Within r2SCAN, Sr5(BO3)3F in Pnma, orthorhombic is found to have a strongest infrared line of 1224 cm-1, a strongest infrared line's intensity of 2784 km/mol, a total infrared intensity of 10953 km/mol and a highest polar longitudinal frequency of 1347 cm-1.
Within r2SCAN, Cd5(BO3)3F in Cm, monoclinic is found to have a strongest infrared line of 1237 cm-1, a strongest infrared line's intensity of 4148 km/mol, a total infrared intensity of 12041 km/mol and a highest polar longitudinal frequency of 1350 cm-1.